DFT results

Within rev-vdW-DF2//r²SCAN+rVV10, the reaction Ru(tmm)(CO)3 → Ru(tmm)(CO)2* + CO* (Ru(tmm)(CO)3 = tricarbonyl(trimethylenemethane)ruthenium) at a full inhibitor layer of ethanethiol (bound by EtSH → C2H5S* + ½ H2; 6.3 per nm²), less one molecule per cell, on Ru(0001) (clean surface) (1.57 nm² cell) (remark: not checked against measurements; a spectator ligand has slipped on or left its metal; the inhibitors move aside, over an unknown barrier) is found to have a ΔE_r for forming the adsorbed products from the non-interacting reactants of 0.46 eV.
Within r²SCAN+rVV10//rev-vdW-DF2, CHNC* dissociation into CH* and CN* on Mo(111) (remark: not checked against measurements) is found to have a reaction energy for separately adsorbed reactants and products of -1.08 eV.
Within rev-vdW-DF2, the surface reaction CHCHCHCHCHO_ads → CHCHCHCCHO_ads + H_ads on single-crystal Ir(111) (remark: not checked against measurements) is found to have a reaction energy for separately adsorbed reactants and products of -0.20 eV.
Within HSE06-D3(BJ)//r²SCAN+rVV10 with a CCSD(T) cluster correction, the reaction O-SiH2(NHtBu)* + H → O-SiH(NHtBu)* + H2 (hydrogen abstraction by a radical; following O-H* + SiH2(NHtBu)2 → O-SiH2(NHtBu)* + tBuNH2; the grafted Si is bonded to one O of the surface) on α-cristobalite SiO2(101) surface with 4.9 single silanol groups/nm² (1.63 nm² cell) (remark: not checked against measurements) is found to have a reaction energy with reactants and products at infinite separation of -0.49 eV, a relative energy of the adsorbed product state before desorption (separated reactants = 0) of -0.55 eV and an energy of desorption of the volatile reaction product of 0.06 eV.
Within rev-vdW-DF2, the reaction SiH3N(CH3)2* → N(CH3)2* + SiH3* on Si-terminated Mo5Si3(110) (remark: not checked against measurements) is found to have a reaction energy for separately adsorbed reactants and products of -0.88 eV.
Within r²SCAN+rVV10, the etch step (*Ge)2(*GeH)GeH + CF3(g) → (*Ge)2(*GeH)Ge• + CHF3(g) (CF3• taking H) on dimerized Ge(100)-(2×1) with one terminal Ge-H bond per dimer atom (1.28 nm² cell) (remark: not checked against measurements) is found to have a ΔE_rxn with reactants and products at infinite separation of -1.47 eV, a relative energy of the adsorbed product state (separated reactants = 0) of -1.65 eV and an E_des of the gaseous product of 0.18 eV.
Within HSE06-D3(BJ)//r²SCAN+rVV10, the reaction O-H* + HfCl4 → O-HfCl3* + HCl at a full inhibitor layer of aniline (bound by aniline + OH* → C6H6N* + H2O; 2.3 per nm²) on hydroxylated m-ZrO2(-111) with 4.5 bridging OH/nm² (1.33 nm² cell) (remark: not checked against measurements; the separated products may be too high) is found to have a reaction energy between isolated reactants and isolated products of -1.58 eV.
the reaction Al(iPr-amd)* → Al* + iPr-amd* on Al/Ni-terminated NiAl(110) (iPr-amd: N,N'-diisopropylacetamidinate) was studied in r²SCAN+rVV10//rev-vdW-DF2 (remark: this method puts whole depositions too far uphill), where its reaction energy for separately adsorbed reactants and products equals 1.51 eV.